DFT results

formula  space group  system  functional  remark  result
BaNiO2  P3121  spins up-up-down  PBEsol+U  -  largest spin moment on one atom 1.678 μB
SrMnAs₂  No. 139  external pressure of 1.5 GPa  r2SCAN  -  largest spin moment on one atom 3.577 μB
MnFe₂Si  No. 221  -  r2SCAN  not the ground state  largest spin moment on one atom 3.473 μB; energy relative to the Fm-3m order 97.40 meV/atom
VMo2Se4Te2  P3m1  -  rev-vdW-DF2  -  largest spin moment on one atom 0.851 μB
RbCoCrF₆  No. 149  -  PBEsol+SOC  -  largest spin moment on one atom 2.808 μB; largest orbital moment on one atom, in size 1.122 μB
CoPt2Pd  P4/mmm  spins up-down-up-down  PBEsol  -  largest spin moment on one atom 1.657 μB; density of states within about 0.4 eV of the Fermi level 1.536 states/eV per atom
TiVCr2N4  Pmm2  at 4.5 GPa  HSE06  doubtful  largest spin moment on one atom 2.796 μB
La₂ScFeO₆  No. 187  -  PBEsol+SOC  -  largest spin moment on one atom 3.906 μB; largest orbital moment on one atom, in size 0.022 μB
KFeF₆  No. 148  -  r2SCAN+SOC  -  largest spin moment on one atom 2.509 μB; largest orbital moment on one atom, in size 0.002 μB
Rb₂MoF₆  No. 164  with the lattice vectors of Cs₂MoF₆  HSE12s  doubtful: the cells may be in different spin or electronic states, so their differences needn't come from the stated change  largest spin moment on one atom 1.763 μB
Cs₂MoI₃Br₃  No. 164  +1% (0001) biaxial strain  HSEsol  -  largest spin moment on one atom 1.786 μB
V2Zr2S5Se3  Pm  -  HSE06+D3(BJ)  -  largest spin moment on one atom 1.606 μB